Computed values

formula; space group; functional; remark; result; lab value
ZrSc2Ba3S7O2; C2/m; MACE-MPA-0 (machine-learned potential); doubtful: the cell and its end members may not have kept one structure; enthalpy of mixing ΔH_mix from the P-3m1 end members Ba3Sc2ZrO9 and Ba3Sc2ZrS9 -74.22 meV/atom; -
Mg3NbSbO8; R3m; DFT (PBEsol); -; "polycrystalline transverse sound velocity 3.511 km/s; Debye temperature (elastic) 510.3 K"; -
intermetallic Sn2Cu; C2/c; HSE12; -; calculated band gap Eg 0.0 eV; -
magnesium zirconium antimonide MgZrSb; P4/nmm; PET-OMAD-S (machine-learned potential); -; min. optical phonon freq. at Γ (imag. as negative) 88.76 1/cm; -
Pb; Fm-3m; DFT (PBEsol); -; "elastic stiffness coefficient c44 20.33 GPa; Hill-averaged Poisson ratio 0.373; isotropic aggregate VP 2.387 km/s; polycrystalline transverse sound velocity 1.072 km/s; Debye temperature (elastic) 116.0 K"; C44 = 14.4 GPa (single crystal, 293 K, adiabatic, vibrating rod resonance), Poisson's ratio = 0.44 (fcc), longitudinal speed of sound = 1960 m/s (bulk material), transverse speed of sound = 700 m/s (293 K), Debye temperature = 88 K (fcc)
intermetallic MgPd2Zn3; P6/mmm; rev-vdW-DF2; -; volume 16 A^3/atom; -
sodium strontium tin telluride Na2SrSnTe4; I-42m; hybrid DFT (HSE06); -; min. optical phonon freq. at Γ (imag. as negative) 50.34 1/cm; -
AgHg2BSe4; I-4; AM05; -; volume 24 A^3/atom; -